Ga4Zn3PtSr2 (P-4m2), neutral Va_Sr, 30-site supercell; rVV10; average DOS within approximately ±0.4 eV of the Fermi level 0.442 states/eV per atom
Cu2Au13 (P-1); DFT (PBEsol); Hill-averaged shear modulus G_H 22.45 GPa; VRH Young's modulus 64.56 GPa; ν (Hill average) 0.438; polycrystalline longitudinal sound velocity 3.341 km s⁻¹; shear sound speed (polycrystalline) 1.111 km s⁻¹; Debye temperature derived from elastic moduli 148.2 K
Al2Ga2Sr3 (C2/m), Cd_Al, 1 in every 8 substituted; DFT (r2SCAN); average DOS within approximately ±0.4 eV of the Fermi level 0.609 states/eV per atom
Ni2Hf3SiGe3 (Cm); hybrid DFT (HSE06); computed bandgap energy 0.0 eV
TiHf3C2N2 (P4/mmm), neutral C_N, 32-site supercell; hybrid DFT (HSE06); average DOS within approximately ±0.4 eV of the Fermi level 0.185 states/eV per atom
Sn2Cd2Ag4Te7Se (Cm), pair arrangement: intermediate; PET-OMAD-S+D3(BJ) (machine-learned potential); binding energy E_b of the defect pair (negative for attraction) -0.004 eV
Ga2Cu2Eu (P4/nmm); PET-OMat-S (machine-learned potential); cell volume per atom 18 Å³/atom
4Hb-tantalum disulfide; DFT (LDA); average DOS within approximately ±0.4 eV of the Fermi level 0.530 states/eV per atom